First-principles data

ωB97M-V//r2SCAN+rVV10 run on fluorinated α-Al2O3(0001), with 15.3 F per nm², ligand transfer F* + HBr → Br* + HF, which hands Br to a top Al atom (originally bonded to 3 O and 3 F), 1.37 nm² cell (remark: not checked against measurements) finished: adsorption energy before reaction (negative if bound) = -0.15 eV, reaction energy (from the separated reactants to the separated products) = 1.33 eV, reaction energy (from the separated reactants to the adsorbed products, before desorption) = 1.22 eV, desorption energy of the gaseous product = 0.12 eV
rev-vdW-DF2//r2SCAN+rVV10 run on Si(111) with all top-layer Si atoms singly H-terminated, reaction Si-H* + InMe3 → Si-InMe2* + CH4 (ligand exchange on a hydrogen-ended surface), A_cell = 1.15 nm² (remark: not checked against measurements) finished: adsorption energy before reaction (negative if bound) = -0.43 eV, reaction energy (from the separated reactants to the separated products) = -1.23 eV, reaction energy (from the separated reactants to the adsorbed products, before desorption) = -1.38 eV, desorption energy of the gaseous product = 0.15 eV
r2SCAN+rVV10 run on bare CoSi2(111), ending in a Si-Co-Si trilayer, etch step CH3Cl(g) → CH3 (on 1 Si) + Cl (on 1 Si) (CH3Cl breaking its C-Cl bond), 1.10 nm² cell (remark: not checked against measurements) finished: adsorption energy before reaction (negative if bound) = -0.32 eV, reaction energy (from the separated reactants to the product) = -2.15 eV
rev-vdW-DF2//r2SCAN+rVV10 run on bare InAs(110), reaction Hf(NMe2)4 → Hf(NMe2)3* + NMe2* (dissociative adsorption), 1.57 nm² cell (remark: not checked against measurements) finished: adsorption energy before reaction (negative if bound) = -1.39 eV, reaction energy (from the separated reactants to the product, at the best site found) = -0.65 eV
HSE06-D3(BJ)//r2SCAN+rVV10 with a CCSD(T) cluster correction run on α-cristobalite SiO2(101) with 4.9 single silanols per nm², etch step (*O)3Si(NH2) + H2O(g) → (*O)2Si(NH2)(OH) + *OH (H2O breaking the Si-O back bond), 1.63 nm² cell (remark: not checked against measurements) finished: adsorption energy before reaction (negative if bound) = -0.52 eV, reaction energy (from the separated reactants to the product) = 0.60 eV
HSE06-D3(BJ)//r2SCAN+rVV10 run on clean Si(001)-(2×1), reaction SnH4(g) → SnH3* + H* (dissociative adsorption) at neighbouring atoms of two dimers in one row (bare Ge and bare Ge), in-plane supercell area 2.36 nm² (remark: not checked against measurements) finished: adsorption energy before reaction (negative if bound) = -0.70 eV
rev-vdW-DF2//r2SCAN+rVV10 run on OH-terminated amorphous InGaZnO4 (6.9 OH/nm²), reaction O-Ta(NtBu)(NEt2)2* + H2O → O-Ta(NtBu)(NEt2)(OH)* + HNEt2 (co-reactant's ligand exchange; following O-H* + Ta(NtBu)(NEt2)3 → O-Ta(NtBu)(NEt2)2* + HNEt2; the grafted Ta is bonded to two O of the surface), in-plane supercell area 1.16 nm² (remark: not checked against measurements; one patch of a glass that a learned potential made; the reference surface relaxed to a lower form) finished: adsorption energy before reaction (negative if bound) = -0.90 eV, reaction energy (from the separated reactants to the separated products) = -0.16 eV, reaction energy (from the separated reactants to the separated products, at the best site found) = -0.25 eV, reaction energy (from the separated reactants to the adsorbed products, before desorption) = -0.70 eV, desorption energy of the gaseous product = 0.55 eV
HSE06-D3(BJ)//r2SCAN+rVV10 run on otherwise clean GaN(11-20), reaction NH3(g) + H* → NH2* + H2(g) (exchange with a surface group; the molecule's H atom bonds to the surface group's H atom, and the rest of the molecule stays on the surface) at a surface Ga atom, 1.14 nm² cell (remark: not checked against measurements) finished: adsorption energy before reaction (negative if bound) = -1.92 eV, reaction energy (from the separated reactants to the separated products) = -0.10 eV, reaction energy (from the separated reactants to the adsorbed products, before desorption) = -0.20 eV, desorption energy of the gaseous product = 0.10 eV
r2SCAN+rVV10 run on hydroxylated anatase TiO2(001) (4.7 terminal OH nm⁻²), reaction OH* + EtSH → SEt* + H2O (surface group's replacement), in-plane supercell area 1.28 nm² (remark: not checked against measurements) finished: adsorption energy before reaction (negative if bound) = -0.68 eV, reaction energy (from the separated reactants to the separated products) = 0.32 eV, reaction energy (from the separated reactants to the adsorbed products, before desorption) = -0.13 eV, desorption energy of the gaseous product = 0.45 eV
ωB97M-V//r2SCAN+rVV10 run on otherwise H-covered 4H-SiC(000-1) with bilayer steps, reaction PH3(g) → PH2* + H* (dissociative adsorption) at two neighbouring atoms of a step's edge (bare Si and bare Si), 2.62 nm² cell (remark: not checked against measurements; a structure isn't fully relaxed; its electronic state is in doubt) finished: adsorption energy before reaction (negative if bound) = -0.64 eV, reaction energy (from the separated reactants to the product) = -3.54 eV
r2SCAN+rVV10 run on α-AlF3(01-12) with one extra AlF3 formula unit, ligand transfer F* + AlCl(CH3)2 → CH3* + AlFCl(CH3), which hands CH3 to the added Al atom (originally bonded to 5 F; already with 2 CH3 in place of as many F), 1.92 nm² slab cell (remark: not checked against measurements) finished: adsorption energy before reaction (negative if bound) = -2.29 eV
r2SCAN+rVV10 run on dimer-reconstructed Ge(100)-(2×1) surface with each dimer atom capped by one Cl, etch step (*Ge)2(*GeCl)GeCl + H(g) → (*Ge)2GeHCl + *GeCl• (H• breaking the Ge-Ge dimer bond), 1.28 nm² slab cell (remark: not checked against measurements; the radical is already chemically bound) finished: adsorption energy before reaction (negative if bound) = -0.54 eV
RPBE//r2SCAN+rVV10 run on clean AlAs(110) surface, reaction Zn(CH3)2(g) → ZnCH3* + CH3* (dissociative adsorption; ZnCH3 goes to the As atom and CH3 to the Al atom) at two bonded surface atoms (bare Al and bare As), in-plane supercell area 1.36 nm² (remark: not checked against measurements) finished: adsorption energy before reaction (negative if bound) = -0.04 eV, reaction energy (from the separated reactants to the product) = -0.53 eV
r2SCAN+rVV10 run on clean Si0.75Ge0.25(001)-(2×1) surface of a layer commensurate with the silicon lattice (−1.0% in-plane strain), reaction GeH4(g) → GeH3* + H* (dissociative adsorption; GeH3 goes to the Ge atom and H to the Si atom) at the two atoms of one dimer (bare Si and bare Ge), in-plane supercell area 2.36 nm² (remark: not checked against measurements; one random arrangement of the alloy) finished: adsorption energy before reaction (negative if bound) = -0.49 eV, reaction energy (from the separated reactants to the product, at the best site found) = -2.04 eV
RPBE//r2SCAN+rVV10 run on LaF3(0001), ligand transfer F* + HCl → Cl* + HF, which hands Cl to a top La atom (originally bonded to 9 F), 1.33 nm² cell (remark: not checked against measurements) finished: adsorption energy before reaction (negative if bound) = -0.07 eV, reaction energy (from the separated reactants to the separated products) = 0.06 eV, reaction energy (from the separated reactants to the adsorbed products, before desorption) = -0.15 eV, desorption energy of the gaseous product = 0.21 eV
RPBE//r2SCAN+rVV10 run on clean Rh(111), etch step CHF3(g) → CHF2 (on 1 Rh) + F (on 1 Rh) (CHF3 breaking its C-F bond), 0.99 nm² slab cell (remark: not checked against measurements; its electronic state is in doubt; r2SCAN+rVV10's magnetism here may be an artefact) finished: adsorption energy before reaction (negative if bound) = 0.23 eV, reaction energy (from the separated reactants to the product) = 0.62 eV
HSE06-D3(BJ)//r2SCAN+rVV10 with a CCSD(T) cluster correction run on β-Si3N4(0001) with surface group densities of 6.0 nm⁻² for NH2 and 6.0 nm⁻² for NH, etch step (*N)2(*NH)Si(OH) + HF(g) → (*N)2(*NH)SiF + H2O(g) (HF replacing OH), A_cell = 1.50 nm² (remark: not checked against measurements) finished: adsorption energy before reaction (negative if bound) = -0.62 eV, reaction energy (from the separated reactants to the separated products) = -0.22 eV, reaction energy (from the separated reactants to the adsorbed products, before desorption) = -0.68 eV, desorption energy of the gaseous product = 0.47 eV
rev-vdW-DF2//r2SCAN+rVV10 run on MgCl2 (10-14), ligand transfer Cl* + Hacac → acac* + HCl, which hands acac to a top Mg atom (originally bonded to 5 Cl), 1.56 nm² slab cell (remark: not checked against measurements) finished: adsorption energy before reaction (negative if bound) = -1.14 eV, reaction energy (from the separated reactants to the separated products) = -0.09 eV, reaction energy (from the separated reactants to the adsorbed products, before desorption) = 0.21 eV
rev-vdW-DF2//r2SCAN+rVV10 run on CuCl2(001), ligand transfer Cl* + H(Me2amd) → Me2amd* + HCl (Me2amd = N,N'-dimethylacetamidinate), which hands Me2amd to a top Cu atom (originally bonded to 4 Cl), 1.67 nm² cell (remark: not checked against measurements; a lower magnetic state may exist; its electronic state is in doubt) finished: adsorption energy before reaction (negative if bound) = -0.76 eV
RPBE//r2SCAN+rVV10 run on hydroxylated wz-ZnO(0001) with 5.6 bridging OH per nm², reaction O-H* + ZnEt2 → O-ZnEt* + C2H6 (first ligand exchange), in-plane supercell area 1.08 nm² (remark: not checked against measurements; the polar slab has an unscreened field) finished: adsorption energy before reaction (negative if bound) = 0.36 eV, reaction energy (from the separated reactants to the separated products, at the best site found) = -0.88 eV, reaction energy (from the separated reactants to the adsorbed products, before desorption) = -0.77 eV
HSE06-D3(BJ)//r2SCAN+rVV10 run on hydroxylated (-111) surface of monoclinic HfO2, bearing 2.3 terminal and 2.3 bridging OH groups per square nanometre, reaction O-H* + TaCl5 → O-TaCl4* + HCl (first ligand exchange), in-plane supercell area 1.31 nm² (remark: not checked against measurements; other bonds change too) finished: adsorption energy before reaction (negative if bound) = -3.38 eV, reaction energy (from the separated reactants to the separated products) = -1.46 eV, reaction energy (from the separated reactants to the adsorbed products, before desorption) = -2.14 eV, desorption energy of the gaseous product = 0.68 eV
rev-vdW-DF2//r2SCAN+rVV10 run on clean Si(001)-2×1, with one Ga atom just under the site, reaction PH3(g) → PH2* + H* (dissociative adsorption) at the two atoms of one dimer (bare Si and bare Si), 2.36 nm² cell (remark: not checked against measurements; the adsorbed state is at another site) finished: adsorption energy before reaction (negative if bound) = -1.14 eV
r2SCAN+rVV10 run on otherwise H-covered Si(001)-2×1, with one Sn atom just under the site, reaction Si2H6(g) → SiH3* + SiH3* (dissociative adsorption) at the two atoms of one dimer (bare Si and bare Si), 2.36 nm² cell (remark: not checked against measurements) finished: adsorption energy before reaction (negative if bound) = -0.48 eV, reaction energy (from the separated reactants to the product) = -2.61 eV
rev-vdW-DF2//r2SCAN+rVV10 run on clean InP(110) surface, reaction SiH4(g) → SiH3* + H* (dissociative adsorption; SiH3 goes to the P atom and H to the In atom) at two bonded surface atoms (bare In and bare P), A_cell = 1.47 nm² (remark: not checked against measurements) finished: adsorption energy before reaction (negative if bound) = -0.33 eV, reaction energy (from the separated reactants to the product) = -0.64 eV